Computed values

the intermediate in the aqueous cleavage of the Si-Si bond of Si(BH3⁻)(SiH3)(OH)-SiH3 (a cluster model of silicon with boron) by HF2⁻ (3 further explicit waters, etchant at 1 mol/L, direct path with no adduct; at this point: with the bond broken and a new group on the center) was studied in B3LYP-D4/C-PCM (remark: continuum solvation is poor at so high a charge), where its r(Si–Si_leaving) equals 4.176 Å, its Si–F distance to the incoming group equals 1.673 Å and its entering group–reaction centre–leaving group bond angle equals 92 °.
Within PBEsol at r2SCAN's lattice, a Li_i-O_i pair in diamond cubic silicon (charge +1, Cs symmetry, local vibrational mode: the 3rd highest of 4, mainly a stretch of O-Li) is found to have a harmonic wavenumber for a supercell of 64 lattice sites with single-k-point sampling of 560 1/cm.
an isolated pair of neutral S and Tl atoms (lowest electronic state found, relative to the separate atoms) was studied in scalar-relativistic PBE0 (remark: not checked against measurements), where its interaction energy at a separation of 0.7 Å equals 628.8 eV, its interaction energy at a separation of 0.8 Å equals 380.1 eV and its interaction energy at a separation of 0.9 Å equals 233.4 eV.
Within r2SCAN + T-matrix and Boltzmann transport, Fe_Ga in β-gallia (space group C2/m) (octahedral Ga site, charge +2, 3 unpaired electrons, no free-carrier scattering, 1e20 defects/cm³) (remark: this method missed its lab check on dopants that give free carriers; leaves out scattering by the defect's spin or reorientation; the change in the bonds probably reaches beyond the atoms calculated) is found to have an avg. phonon-defect scattering rate (ΔM only, f = 1.5 THz) of 0.017 ns⁻¹, an avg. phonon-defect scattering rate (ΔM only, f = 2 THz) of 0.061 ns⁻¹, an avg. phonon-defect scattering rate (ΔM only, f = 3 THz) of 0.30 ns⁻¹, an avg. phonon-defect scattering rate (ΔM only, f = 4 THz) of 2.4 ns⁻¹ and an avg. phonon-defect scattering rate (ΔM only, f = 6 THz) of 4.6 ns⁻¹.
YNiSi3 (space group Cmmm) (r2SCAN-optimized geometry with lattice parameters a < c < b) was studied in PBEsol, where its ballistic conductance per unit area across the (001) plane equals 0.430 ×10¹⁵ S/m², its ballistic conductance per unit area across the (100) plane equals 0.458 ×10¹⁵ S/m², its ballistic conductance per unit area across the (010) plane equals 0.225 ×10¹⁵ S/m², its ballistic conductance per unit area across the (110) plane equals 0.452 ×10¹⁵ S/m², its ballistic conductance per unit area across the (101) plane equals 0.422 ×10¹⁵ S/m² and its ballistic conductance per unit area across the (011) plane equals 0.424 ×10¹⁵ S/m².
the aqueous cleavage of the Sn-O bond of Sn(OH)3-OSn(OH)3 (a cluster model of SnO2) by water (no further explicit waters, etchant at 1 mol/L, hydrolysis) was studied in B3LYP-D4/C-PCM (remark: this method missed its lab check; the metal has fewer neighbors than in many solids, so may react far more easily than its film; the metal may hold too few waters; ωB97M-V's barriers on metals are below measured ones; forms with a further bridge, which can be much lower, were left out), where its Gibbs free energy increase at 25 °C between the two points that define the ωB97M-V barrier equals 33.6 kJ/mol.
A full inhibitor layer of octylphosphonic acid (bound by OctPO3H2 → OctPO3H2*) on amorphous Al2O3 with 7.2 OH per nm² (1.11 nm² cell, 4.5 molecules per nm²) was studied in rev-vdW-DF2//r2SCAN+rVV10 (remark: r2SCAN+rVV10 missed its lab check on layers' densities and losses; one patch of a glass that a learned potential made; some protons have moved; the slab has a lower form), where its reaction energy per molecule, averaged over the layer equals -2.10 eV and its ΔE_r of re-attaching the weakest-held molecule equals -1.81 eV.
Within B2GP-PLYP-D3(BJ)//ωB97X-D3(BJ), gaseous SeHCl (name: chlorohydridoselenium) is found to have an adiabatic electron affinity (EA_a) of 1.70 eV.
Within r2SCAN+rVV10//rev-vdW-DF2, adsorbed AlH(CH3)2Cl + adsorbed Cu → adsorbed AlH(CH3)Cl + adsorbed Cu(CH3) on Al-terminated θ-CuAl2(001) (remark: the same calculation in rev-vdW-DF2 missed its lab check; an adsorbate has partly split; the surface itself rearranges; further bonds break past the saddle) is found to have an activation energy relative to the separately adsorbed reactants of 0.86 eV.
An O atom (neighbours Zn at 2.00 Å (which has 5 O), Zn at 2.03 Å (4 O), In at 2.11 Å (5 O), In at 2.19 Å (5 O)) in amorphous In-Ga-Zn oxide (In:Ga:Zn = 2:1:1) (defect-free, quenched sample 4, 1 eV broadening, energy scale calibrated to ZnO's measured peak) was studied in r2SCAN with a full core hole (remark: such values missed their lab check; a learned potential made the glass), where its O K-edge onset energy (σ = 0.25 Mb) equals 531.36 eV, its center of mass of the O K-edge XAS spectrum between 528 and 548 eV equals 538.67 eV, its energy position of peak 1 of 4 in the O K-edge X-ray absorption near-edge structure equals 533.2 eV, its O K-edge photoabsorption peak location (no. 2 of 4) equals 534.8 eV, its E_peak (O K-edge absorption, peak 3 of 4) equals 539.6 eV and its O K-edge XANES peak energy (peak 4 of 4) equals 543.5 eV.
An Al_Hf-N_O pair in hafnium dioxide (HfO2) (space group Pca21) (ground-state configuration in each charge state) was studied in DD-r2SCAN (remark: not checked against measurements), where its relaxation volume in charge state -1 with the Fermi level at the valence band maximum equals -0.9 Å³ and its relaxation volume (charge state -1, electron reservoir at the CBM) equals -2.7 Å³.
The etch reaction AlF3(s) + 2 pyridine(g) → AlF3(py)2(g) (py = pyridine) of AlF3 bulk phase (space group R-3c) was studied in RPBE//r2SCAN+rVV10 (remark: only r2SCAN+rVV10 has a lab check's verdict), where its total reaction energy per atom removed equals -0.12 eV.